First-principles data

Crystal  Space group  Method  Result
VSF3  P21/c  r2SCAN+U  elastic stiffness C11 54.8 GPa; elastic stiffness C12 40.4 GPa; elastic stiffness C13 34.8 GPa; elastic stiffness C22 67.6 GPa; elastic stiffness C23 25.3 GPa; elastic stiffness C33 70.4 GPa
C$_{9}$H$_{16}$N$_{2}$O$_{3}$  P-1, No. 2  r2SCAN+rVV10  elastic stiffness C44 9.4 GPa; elastic stiffness C55 9.7 GPa; elastic stiffness C66 9.5 GPa; elastic stiffness C14 0.4 GPa; elastic stiffness C15 1.2 GPa; elastic stiffness C16 -0.3 GPa
La$_{6}$Au$_{2}$ON  P2$_{1}$/c, No. 14  r2SCAN+rVV10  elastic stiffness C44 34.0 GPa; elastic stiffness C55 21.4 GPa; elastic stiffness C66 28.1 GPa; elastic stiffness C15 -0.4 GPa; elastic stiffness C25 1.0 GPa; elastic stiffness C35 1.0 GPa
indium monosulfide  R-3m, No. 166  r2SCAN+rVV10  elastic stiffness C11 79.1 GPa; elastic stiffness C12 28.9 GPa; elastic stiffness C13 14.0 GPa; elastic stiffness C33 37.4 GPa; elastic stiffness C44 10.9 GPa; elastic stiffness C14 0.7 GPa